Within GGA-PBEsol, the step along [010] on the (100) surface of Cu (copper) in Fm-3m, cubic (Cu atom coordinated by 8 atoms within 3.03 Å, non-reconstructed (301) vicinal with single-height steps separating terraces of width 5.3 Å) is found to have an outward relaxation perpendicular to the vicinal surface relative to the bulk-terminated position of -0.07 Å, an average bond length change relative to bulk of -1.4 % and a centre of the occupied d band (εd − EF) of -2.47 eV.